* α-Al2O3 (R-3c), Ge on Al's site next to Y on Al's site, charge 0, spin 1/2, about C3 symmetry, nucleus: Y with 6 O at 2.07 to 2.27 Å, part of the defect, 2.98 Å from the atom with the most spin: DD-PBE0 on HSE06 geometries (remark: this charge is never the stable one; the isotropic part lacks core polarization) isotropic hyperfine constant a of yttrium-89 1.96 MHz, ⁸⁹Y dipolar hyperfine coupling constant T (A∥ = A_iso + 2T) -0.10 MHz